Computed values

TASK run on interface-adjacent As vacancy in the Al₂O₃/In₀.₅Ga₀.₅As(001) heterostructure with a cation-terminated In₀.₅Ga₀.₅As surface, 7.9 Å into the In₀.₅Ga₀.₅As from interface 1, its upper cation-terminated (001) face against Al₂O₃ (remark: one site in one model; one charge is only metastable; the same calculation in HSE06 missed its lab check) finished: Fermi level position above the In₀.₅Ga₀.₅As VBM where the stable charge state changes between -1 and -2 = 1.06 eV